Simulation summary

## surface decomposition of CNH* to CN* + H* on the Si termination of Mo₅Si₃(110)
rev-vdW-DF2 results
nitrogen-hydrogen distance in the activated complex (bond being broken): 1.41 angstrom
TS imaginary mode frequency with a frozen slab (absolute value): 1104 cm⁻¹
q_Bader(ads) at the TS: -0.81 e
zero-point energy contribution to the forward activation barrier: -0.17 eV

## the reaction Ti(N(CH3)2)2(NH2)* → Ti(N(CH3)2)2(NH)* + H* on N/Ti-terminated TiN(100)
rev-vdW-DF2 results
nitrogen-hydrogen distance in the activated complex (bond being broken): 1.37 angstrom
TS imaginary mode frequency with a frozen slab (absolute value): 1376 cm⁻¹
q_Bader(ads) at the TS: 0.11 e
zero-point energy contribution to the forward activation barrier: -0.13 eV

## amidine formation on Ni(111) via Me-amd(ad) + N₂H₄(ad) → HMe-amd(ad) + NH₂NH(ad), HMe-amd: N,N'-dimethylacetamidine, Me-amd: N,N'-dimethylacetamidinate
rev-vdW-DF2 results
nitrogen-hydrogen distance in the activated complex (bond being broken): 1.35 angstrom
dTS(N-H), forming bond: 1.26 angstrom
TS imaginary mode frequency with a frozen slab (absolute value): 1146 cm⁻¹
q_Bader(ads) at the TS: -0.65 e
zero-point energy contribution to the forward activation barrier: -0.16 eV

## the reaction NH2* + O* → NH* + OH* on Cu(111)
rev-vdW-DF2 results
nitrogen-hydrogen distance in the activated complex (bond being broken): 1.33 angstrom
dTS(H-O), forming bond: 1.22 angstrom
TS imaginary mode frequency with a frozen slab (absolute value): 1410 cm⁻¹
q_Bader(ads) at the TS: -1.34 e
zero-point energy contribution to the forward activation barrier: -0.16 eV

## loss of one H atom from adsorbed NH₃ to the Ru(0001) surface, leaving NH₂* and H*, at a NH precoverage of 9.8 per nm², simulation cell of 1.02 nm² in the surface plane
rev-vdW-DF2 results
remark: the layer rearranges into a higher form than its reference, and a lower one may exist
nitrogen-hydrogen distance in the activated complex (bond being broken): 1.54 angstrom
TS imaginary mode frequency with a frozen slab (absolute value): 1103 cm⁻¹
q_Bader(ads) at the TS: -0.33 e
zero-point energy contribution to the forward activation barrier: -0.27 eV

## decomposition of chemisorbed or physisorbed CH₃CH(CH₃)NCHCHNH to surface-bound CH₃CH(CH₃)NCHCHN and H on Ni/Si-terminated NiSi(111)
rev-vdW-DF2 results
nitrogen-hydrogen distance in the activated complex (bond being broken): 1.46 angstrom
TS imaginary mode frequency with a frozen slab (absolute value): 1234 cm⁻¹
q_Bader(ads) at the TS: -1.88 e
zero-point energy contribution to the forward activation barrier: -0.20 eV

## loss of one H atom from adsorbed HN(CH₃)₂ to the Mo(111) surface, leaving N(CH₃)₂* and H*
rev-vdW-DF2 results
nitrogen-hydrogen distance in the activated complex (bond being broken): 1.43 angstrom
TS imaginary mode frequency with a frozen slab (absolute value): 1127 cm⁻¹
q_Bader(ads) at the TS: -0.34 e
zero-point energy contribution to the forward activation barrier: -0.22 eV

## CHNH* → HCN* + H* on the Sc/Si-terminated ScSi(010) surface (lattice constants c < a < b)
rev-vdW-DF2 results
nitrogen-hydrogen distance in the activated complex (bond being broken): 1.40 angstrom
TS imaginary mode frequency with a frozen slab (absolute value): 1179 cm⁻¹
q_Bader(ads) at the TS: -1.19 e
zero-point energy contribution to the forward activation barrier: -0.17 eV

## the reaction NH2* → NH* + H* on Si-terminated ZrSi2(021) (axes c < a < b)
rev-vdW-DF2 results
nitrogen-hydrogen distance in the activated complex (bond being broken): 1.38 angstrom
TS imaginary mode frequency with a frozen slab (absolute value): 1315 cm⁻¹
q_Bader(ads) at the TS: -1.10 e
zero-point energy contribution to the forward activation barrier: -0.18 eV

## reaction Ta((CH3)3CNH)(NH3)* → Ta((CH3)3CNH2)(NH2)* on N-terminated ε-TaN(10-11)
rev-vdW-DF2 results
nitrogen-hydrogen distance in the activated complex (bond being broken): 1.27 angstrom
dTS(N-H), forming bond: 1.40 angstrom
TS imaginary mode frequency with a frozen slab (absolute value): 1143 cm⁻¹
q_Bader(ads) at the TS: 0.83 e
zero-point energy contribution to the forward activation barrier: -0.11 eV

## surface reaction NH₃* + O* → NH₂* + OH* on the Al-terminated Al₃Ta(110) surface
rev-vdW-DF2 results
nitrogen-hydrogen distance in the activated complex (bond being broken): 1.43 angstrom
dTS(H-O), forming bond: 1.17 angstrom
TS imaginary mode frequency with a frozen slab (absolute value): 807 cm⁻¹
q_Bader(ads) at the TS: -1.76 e
zero-point energy contribution to the forward activation barrier: -0.14 eV

## the reaction Hf(MeCp)(NH2)* → Hf(MeCp)(NH)* + H* on Hf/N-terminated HfN(100)
rev-vdW-DF2 results
remark: the barrier may be too low, as DFT didn't follow the whole path
nitrogen-hydrogen distance in the activated complex (bond being broken): 1.40 angstrom
TS imaginary mode frequency with a frozen slab (absolute value): 1321 cm⁻¹
q_Bader(ads) at the TS: -0.31 e
zero-point energy contribution to the forward activation barrier: -0.15 eV

## the reaction Mo((CH3)3CNH)(NH)* → Mo((CH3)3CNH)N* + H* on Mo/N-terminated β-Mo2N(001)
rev-vdW-DF2 results
nitrogen-hydrogen distance in the activated complex (bond being broken): 1.50 angstrom
TS imaginary mode frequency with a frozen slab (absolute value): 1326 cm⁻¹
q_Bader(ads) at the TS: -0.76 e
zero-point energy contribution to the forward activation barrier: -0.15 eV

## the reaction HMe-amd* → Me-amd* + H* on Al-terminated θ-CuAl2(001), HMe-amd: N,N'-dimethylacetamidine, Me-amd: N,N'-dimethylacetamidinate
rev-vdW-DF2 results
nitrogen-hydrogen distance in the activated complex (bond being broken): 1.33 angstrom
TS imaginary mode frequency with a frozen slab (absolute value): 1127 cm⁻¹
q_Bader(ads) at the TS: -0.98 e
zero-point energy contribution to the forward activation barrier: -0.18 eV

## reaction HiPr-amd* → iPr-amd* + H* on Co/Si-terminated CoSi2(110), HiPr-amd: N,N'-diisopropylacetamidine, iPr-amd: N,N'-diisopropylacetamidinate
rev-vdW-DF2 results
nitrogen-hydrogen distance in the activated complex (bond being broken): 1.37 angstrom
TS imaginary mode frequency with a frozen slab (absolute value): 1057 cm⁻¹
q_Bader(ads) at the TS: -0.51 e
zero-point energy contribution to the forward activation barrier: -0.12 eV

## the reaction NH3* → NH2* + H* on Si-terminated HfSi(210) (axes b < c < a)
rev-vdW-DF2 results
nitrogen-hydrogen distance in the activated complex (bond being broken): 1.52 angstrom
TS imaginary mode frequency with a frozen slab (absolute value): 1225 cm⁻¹
q_Bader(ads) at the TS: -0.52 e
zero-point energy contribution to the forward activation barrier: -0.21 eV

## decomposition of chemisorbed or physisorbed HN(CH₃)₂ to surface-bound N(CH₃)₂ and H on Al/Rh-terminated RhAl(110)
rev-vdW-DF2 results
nitrogen-hydrogen distance in the activated complex (bond being broken): 1.67 angstrom
TS imaginary mode frequency with a frozen slab (absolute value): 480 cm⁻¹
q_Bader(ads) at the TS: -0.52 e
zero-point energy contribution to the forward activation barrier: -0.26 eV

## NH₃* + I* → NH₂* + HI* over the Ni-terminated δ-Ni₂Si (100) surface (cell axes b < a < c)
rev-vdW-DF2 results
nitrogen-hydrogen distance in the activated complex (bond being broken): 1.76 angstrom
dTS(H-I), forming bond: 1.72 angstrom
TS imaginary mode frequency with a frozen slab (absolute value): 393 cm⁻¹
q_Bader(ads) at the TS: -0.52 e
zero-point energy contribution to the forward activation barrier: -0.19 eV

## surface decomposition of (CH₃)₃CNH₂* to (CH₃)₃CNH* + H* on the Si termination of Mo₃Si(110)
rev-vdW-DF2 results
nitrogen-hydrogen distance in the activated complex (bond being broken): 1.54 angstrom
TS imaginary mode frequency with a frozen slab (absolute value): 1318 cm⁻¹
q_Bader(ads) at the TS: -0.57 e
zero-point energy contribution to the forward activation barrier: -0.27 eV

## decomposition of chemisorbed or physisorbed CH₂NH to surface-bound CH₂N and H on Co/Si-terminated CoSi(100)
rev-vdW-DF2 results
nitrogen-hydrogen distance in the activated complex (bond being broken): 1.56 angstrom
TS imaginary mode frequency with a frozen slab (absolute value): 1354 cm⁻¹
q_Bader(ads) at the TS: -0.96 e
zero-point energy contribution to the forward activation barrier: -0.23 eV

## elementary step CH₃NH* → CH₃N* + H* on the Al-terminated (110) surface of γ-TiAl
rev-vdW-DF2 results
nitrogen-hydrogen distance in the activated complex (bond being broken): 1.33 angstrom
TS imaginary mode frequency with a frozen slab (absolute value): 1201 cm⁻¹
q_Bader(ads) at the TS: -1.45 e
zero-point energy contribution to the forward activation barrier: -0.19 eV

## surface decomposition of CNH₂* to CNH* + H* on the Al termination of RuAl(100)
rev-vdW-DF2 results
nitrogen-hydrogen distance in the activated complex (bond being broken): 1.53 angstrom
TS imaginary mode frequency with a frozen slab (absolute value): 1074 cm⁻¹
q_Bader(ads) at the TS: -2.16 e
zero-point energy contribution to the forward activation barrier: -0.19 eV

## NH₃(a) → NH₂(a) + H(a) on the Rh(111) surface with a preadsorbed chlorine density of 4.0 atoms/nm², simulation cell of 1.01 nm² in the surface plane
rev-vdW-DF2 results
nitrogen-hydrogen distance in the activated complex (bond being broken): 1.44 angstrom
TS imaginary mode frequency with a frozen slab (absolute value): 1130 cm⁻¹
q_Bader(ads) at the TS: 0.00 e
zero-point energy contribution to the forward activation barrier: -0.18 eV

## conversion of NH₃* + Cl* to NH₂* + HCl* on the Si termination of C49-TiSi₂(021) (cell axes a < c < b)
rev-vdW-DF2 results
nitrogen-hydrogen distance in the activated complex (bond being broken): 1.58 angstrom
dTS(H-Cl), forming bond: 1.41 angstrom
TS imaginary mode frequency with a frozen slab (absolute value): 200 cm⁻¹
q_Bader(ads) at the TS: -0.75 e
zero-point energy contribution to the forward activation barrier: -0.17 eV

## the reaction CNH* → CN* + H* on Al-terminated Al3Ti(110)
rev-vdW-DF2 results
nitrogen-hydrogen distance in the activated complex (bond being broken): 1.56 angstrom
TS imaginary mode frequency with a frozen slab (absolute value): 1131 cm⁻¹
q_Bader(ads) at the TS: -2.62 e
zero-point energy contribution to the forward activation barrier: -0.19 eV

## surface decomposition of HN(CH₃)₂* to N(CH₃)₂* + H* on the Si termination of NiSi₂(111)
rev-vdW-DF2 results
nitrogen-hydrogen distance in the activated complex (bond being broken): 1.55 angstrom
TS imaginary mode frequency with a frozen slab (absolute value): 1295 cm⁻¹
q_Bader(ads) at the TS: -0.55 e
zero-point energy contribution to the forward activation barrier: -0.23 eV

## N₂H₄(a) → NH₂NH(a) + H(a) on the Ir(111) surface with a preadsorbed fluorine density of 7.8 atoms/nm², simulation cell of 1.03 nm² in the surface plane
rev-vdW-DF2 results
remark: the barrier may be too high, as the path starts above the reactants' lowest state
nitrogen-hydrogen distance in the activated complex (bond being broken): 1.55 angstrom
TS imaginary mode frequency with a frozen slab (absolute value): 1021 cm⁻¹
q_Bader(ads) at the TS: 0.28 e
zero-point energy contribution to the forward activation barrier: -0.23 eV

## the reaction NH2* → NH* + H* on Mo/Si-terminated tetragonal MoSi2(110)
rev-vdW-DF2 results
remark: a much lower path may exist
nitrogen-hydrogen distance in the activated complex (bond being broken): 1.32 angstrom
TS imaginary mode frequency with a frozen slab (absolute value): 1067 cm⁻¹
q_Bader(ads) at the TS: -1.11 e
zero-point energy contribution to the forward activation barrier: -0.19 eV